First-principles data

rev-vdW-DF2 run on cluster of 4 Ni atoms on a MoTe2 monolayer, putative global minimum, unreacted with the surface (remark: the same calculation in r2SCAN+rVV10 missed its lab check; an atom lies within the surface; rests on an intact structure that is metastable against reacting with the surface; the flat form isn't level) finished: formation energy per atom relative to the bulk metal = 1.03 eV, binding energy relative to separate adsorbed clusters of 2 and 2 atoms (positive if bound) = 0.80 eV
rev-vdW-DF2 run on Co_2 on β-Si3N4(10-10) (4.5 NH2 nm⁻² and 4.5 NH nm⁻²), putative global minimum, unreacted with the surface (remark: the same calculation in r2SCAN+rVV10 missed its lab check; an atom lies within the surface) finished: formation energy per atom relative to the bulk metal = 2.91 eV, E_b/n relative to isolated gas-phase atoms (positive = bound) = 2.26 eV
r2SCAN+rVV10 run on 3-atom Co cluster on Cl-covered Si(100)-(2×1), each dimer atom bearing one Cl, most stable structure found, including reactions with the surface (remark: this method missed its lab check; an atom lies within the surface; the lowest form lies wholly beneath the top layer; it reacts with the surface, and a lower structure may well be missing; the reference is hcp Co, though this method puts fcc lower) finished: formation energy per atom relative to the bulk metal = 0.90 eV
r2SCAN+rVV10 run on a 6-atom Nb cluster on α-cristobalite SiO2(101) with 2.4 OSiMe3 and 2.4 OH per nm², lowest form found, unreacted with the surface (remark: this method missed its lab check; may include a change of the surface itself; an atom lies within the surface; rests on an intact structure that is metastable against reacting with the surface) finished: formation energy per atom relative to the bulk metal = 2.70 eV, E_b/n relative to isolated gas-phase atoms (positive = bound) = 4.06 eV, binding energy relative to separate adsorbed clusters of 4 and 2 atoms (positive if bound) = 5.10 eV, binding energy relative to separate adsorbed clusters of 3 and 3 atoms (positive if bound) = 5.77 eV
PBEsol run on cluster of 3 Fe atoms on the bare GaN(10-10) surface, putative global minimum, unreacted with the surface (remark: the same calculation in r2SCAN+rVV10 missed its lab check; a cluster changed between flat and heaped in this method) finished: formation energy per atom relative to the bulk metal = 1.75 eV, E_b/n relative to isolated gas-phase atoms (positive = bound) = 3.90 eV